Calculated properties

dissociation of adsorbed CH₃CH₂OH into adsorbed CH₂CH₂OH and H on Ru(0001) at an EtCp precoverage of 1.9 nm⁻², 1.59 nm² cell
functional: RPBE//rev-vdW-DF2
remark: the reactant is unbound in this method, so this means little
forward activation barrier from the adsorbed reactant: 1.37 eV

elementary step MoO₂(C₂H₅)I* + * → MoO₂(C₂H₄)I* + H* on Mo(110)
functional: optB88-vdW//rev-vdW-DF2
remark: the same calculation in rev-vdW-DF2 missed its lab check
forward activation barrier from the adsorbed reactant: 0.70 eV